Computed values

gas-phase reaction BHF2 → BF + HF | RPBE//PBE0-D3(BJ) (remark: not checked against measurements) | 298 K enthalpy of reaction 345.1 kJ/mol
gas-phase abstraction Ru(dmbd)(CO)3 + CH3 → Ru(CH3C(CH2)C(CH2)CH2)(CO)3 + CH4, dmbd: 2,3-dimethylbutadiene | ωB97M-V//ωB97X-D3(BJ) (remark: this method missed its lab check on transition metals' reaction enthalpies) | H(products) − H(reactants) at 298 K -48.2 kJ/mol | reaction Gibbs free energy (T = 100 °C, p = 1 bar) -47.3 kJ/mol | reaction Gibbs free energy (T = 200 °C, p = 1 bar) -47.0 kJ/mol | reaction Gibbs free energy (T = 300 °C, p = 1 bar) -46.7 kJ/mol | reaction Gibbs free energy (T = 400 °C, p = 1 bar) -46.3 kJ/mol
gas-phase oxidative insertion of Ru(tmm)(CO)2 into NH3 to form RuH(NH2)(tmm)(CO)2, tmm: trimethylenemethane | CCSD(T)//ωB97X-D3(BJ) (remark: the same calculation in ωB97M-V missed its lab check on transition metals' reaction enthalpies; a species has a lower, rearranged form) | H(products) − H(reactants) at 298 K 77.2 kJ/mol
gas-phase reaction ZrCl4 + CH3OH → Zr(CH3O)Cl3 + HCl | r2SCAN-D4//ωB97X-D3(BJ) (remark: the same calculation in ωB97M-V missed its lab check on transition metals' reaction enthalpies) | H(products) − H(reactants) at 298 K -5.3 kJ/mol
gas-phase reaction Mo((CH3)3CN)2(N(CH3)2)2 → Mo((CH3)3CN)2(CH3NCH2) + HN(CH3)2 | optB88-vdW//PBE0-D3(BJ) (remark: not checked against measurements) | 298 K enthalpy of reaction 218.7 kJ/mol
the gas-phase reaction SnCl3(OEt) → SnHCl3 + MeCHO | ωB97M(2)//PBE0-D3(BJ) (remark: not checked against measurements) | molar enthalpy of reaction, Δ_rH_m, at 298 K 84.9 kJ/mol
homogeneous gas-phase silylation step IrH(CO)4 + Si2H6 → Ir(SiH3)(CO)4 + SiH4 | PW6B95-D3(BJ)//ωB97X-D3(BJ) (remark: not checked against measurements) | H(products) − H(reactants) at 298 K -35.4 kJ/mol
the gas-phase reaction La(tBu)3 → LaH(tBu)2 + Me2C=CH2 | ωB97M(2)//PBE0-D3(BJ) (remark: not checked against measurements) | molar enthalpy of reaction, Δ_rH_m, at 298 K 99.4 kJ/mol
insertion reaction GeH4 + SiCl2 → GeH3SiHCl2 in the gas phase | CCSD(T)//ωB97X-D3(BJ) | H(products) − H(reactants) at 298 K -150.7 kJ/mol
gas-phase reaction SnCl3(NiPr2) → SnHCl3 + iPrN=CMe2 | CCSD(T)//PBE0-D3(BJ) (remark: not checked against measurements) | molar enthalpy of reaction, Δ_rH_m, at 298 K 82.2 kJ/mol
gas-phase reaction Zn(iPr-amd)(C2H5) → Zn(CH3CH(CH3)NC(CH3)NH)(C2H5) + CH3CHCH2, iPr-amd: N,N'-diisopropylacetamidinate | r2SCAN-D4//PBE0-D3(BJ) (remark: not checked against measurements) | 298 K enthalpy of reaction 78.2 kJ/mol
the gas-phase reaction SiF4 → SiF3 + F | RPBE//PBE0-D3(BJ) | 298 K enthalpy of reaction 630.9 kJ/mol
gas-phase reaction AlMe2(NMe2) → AlHMe2 + MeN=CH2 | r2SCAN-D4//PBE0-D3(BJ) (remark: not checked against measurements) | molar enthalpy of reaction, Δ_rH_m, at 298 K 194.1 kJ/mol
gas-phase reaction AlEt2Cl + NH3 → AlEtCl(NH2) + C2H6 | ωB97M(2)//PBE0-D3(BJ) (remark: not checked against measurements) | molar enthalpy of reaction, Δ_rH_m, at 298 K -103.6 kJ/mol
gas-phase reaction RhCl(CO)2 + CH3OH → Rh(CH3O)(CO)2 + HCl | ωB97M-V//ωB97X-D3(BJ) (remark: this method missed its lab check on transition metals' reaction enthalpies) | H(products) − H(reactants) at 298 K 81.4 kJ/mol | reaction Gibbs free energy (T = 100 °C, p = 1 bar) 85.2 kJ/mol | reaction Gibbs free energy (T = 200 °C, p = 1 bar) 86.6 kJ/mol | reaction Gibbs free energy (T = 300 °C, p = 1 bar) 87.9 kJ/mol | reaction Gibbs free energy (T = 400 °C, p = 1 bar) 89.1 kJ/mol
TaI4 + HI abstraction channel of the gas-phase H + TaI5 reaction | PW6B95-D3(BJ)//ωB97X-D3(BJ) (remark: the same calculation in ωB97M-V missed its lab check on transition metals' reaction enthalpies; strong spin-orbit coupling is left out) | H(products) − H(reactants) at 298 K -108.0 kJ/mol
gas-phase abstraction reaction of RuCl2(CO)3 with SiH3 to give RuCl(CO)3 and SiH3Cl | PW6B95-D3(BJ)//ωB97X-D3(BJ) (remark: the same calculation in ωB97M-V missed its lab check on transition metals' reaction enthalpies) | H(products) − H(reactants) at 298 K -165.8 kJ/mol
gas-phase reaction CH3C(CH2)NCH2 → CH3CCH + CH2NH | r2SCAN+rVV10//PBE0-D3(BJ) (remark: not checked against measurements) | 298 K enthalpy of reaction 163.1 kJ/mol
the gas-phase reaction Si(CH3)3(N(CH3)2) → Si(CH3)3(N(CH2)(CH3)) + H | RPBE//PBE0-D3(BJ) (remark: not checked against measurements) | 298 K enthalpy of reaction 349.0 kJ/mol
gas-phase reaction Sc(Me-amd)3 → Sc(CH3NC(CH2)NCH3)(Me-amd) + HMe-amd, HMe-amd: N,N'-dimethylacetamidine, Me-amd: N,N'-dimethylacetamidinate | RPBE//PBE0-D3(BJ) (remark: not checked against measurements) | 298 K enthalpy of reaction 203.4 kJ/mol
gas-phase reaction SiMe(OMe)3 + H2O → SiMe(OH)(OMe)2 + MeOH | r2SCAN-D4//PBE0-D3(BJ) (remark: not checked against measurements) | molar enthalpy of reaction, Δ_rH_m, at 298 K 0.6 kJ/mol
the gas-phase reaction BiH2(SH) → BiH + H2S | CCSD(T)//PBE0-D3(BJ) (remark: not checked against measurements; spin-orbit coupling is treated only roughly) | molar enthalpy of reaction, Δ_rH_m, at 298 K 46.3 kJ/mol
the gas-phase reaction WCl5 + Si(OH)2(OSiH3)2 → W(OSi(OH)(OSiH3)2)Cl4 + HCl, second reactant: a molecular model of a geminal silanol; surface modeled: silica | PW6B95-D3(BJ)//ωB97X-D3(BJ) (remark: not checked against measurements; strong spin-orbit coupling is left out) | H(products) − H(reactants) at 298 K -53.1 kJ/mol
the gas-phase insertion MoH2Cp2 + SiH2 → MoH(SiH3)Cp2 | PBE0-D3(BJ)//ωB97X-D3(BJ) (remark: the same calculation in ωB97M-V missed its lab check on transition metals' reaction enthalpies) | H(products) − H(reactants) at 298 K -283.4 kJ/mol
the gas-phase reaction Al(dmap)I2 → Al(dmap)I + I, dmap: 1-dimethylamino-2-propoxide | ωB97M(2)//PBE0-D3(BJ) (remark: not checked against measurements) | 298 K enthalpy of reaction 370.0 kJ/mol
gas-phase reaction MoO2Br2 + CH3OH → MoO2(CH3O)Br + HBr | PW6B95-D3(BJ)//ωB97X-D3(BJ) (remark: the same calculation in ωB97M-V missed its lab check on transition metals' reaction enthalpies) | H(products) − H(reactants) at 298 K 12.0 kJ/mol
gas-phase reaction MoEt4 → MoHEt3 + C2H4 | ωB97M-V//PBE0-D3(BJ) (remark: not checked against measurements) | molar enthalpy of reaction, Δ_rH_m, at 298 K 121.0 kJ/mol | ΔrG (298 K, 1 bar) 72 kJ/mol | ΔrG (500 K, 1 bar) 36 kJ/mol | ΔrG (700 K, 1 bar) 1 kJ/mol
gas-phase reaction Ti(OMe)4 + SiH4 → TiH(OMe)3 + SiH3(OMe) | r2SCAN-D4//PBE0-D3(BJ) (remark: not checked against measurements) | molar enthalpy of reaction, Δ_rH_m, at 298 K 74.1 kJ/mol
the gas-phase reaction ZnMe(OMe) → ZnHMe + HCHO | CCSD(T)//PBE0-D3(BJ) (remark: not checked against measurements) | molar enthalpy of reaction, Δ_rH_m, at 298 K 126.1 kJ/mol
gas-phase reaction Si(CH3)3(OCH3) + Si(O)(OSiH3)3 → Si(CH3)3(OCH2) + Si(OH)(OSiH3)3, second reactant: a molecular model of a non-bridging oxygen, which is an Si-O radical; surface modeled: silica | r2SCAN-D4//ωB97X-D3(BJ) (remark: not checked against measurements) | H(products) − H(reactants) at 298 K -110.8 kJ/mol
gas-phase oxidative addition Ir(EtCp) + Si2H6 → Ir(EtCp)(SiH3)2 | r2SCAN-D4//ωB97X-D3(BJ) (remark: the same calculation in ωB97M-V missed its lab check on transition metals' reaction enthalpies; strong spin-orbit coupling is left out) | H(products) − H(reactants) at 298 K -356.7 kJ/mol
gas-phase reaction AlMe2(OEt) → AlMe2(OH) + C2H4 | r2SCAN-D4//PBE0-D3(BJ) (remark: not checked against measurements) | molar enthalpy of reaction, Δ_rH_m, at 298 K 58.2 kJ/mol